DFT results

Q: What does PBEsol on r2SCAN+rVV10 geometries give for a free-standing (001) slab of tetragonal (P42/nmc) HfO2 with 8 cation layers (2 oxygen per 25 Å² of each face exchanged for 2 fluorine apiece, indices for lattice parameters 3.6, 3.6 and 5.2 Å) (remark: not checked against measurements; it may have no barrier to the lower form; only metastable)?
A: The specific surface energy (mean of both faces, relative to the crystal and free HF and H2O at 0 K) is -0.7 J m⁻², the formation energy relative to bulk monoclinic P21/c and gas-phase HF and H2O at 0 K is -9.1 meV per cation and the total-energy change per oxygen atom of the bare film replaced by 2 F, with uptake of HF and release of H2O (exothermic if negative) is -1.723 eV.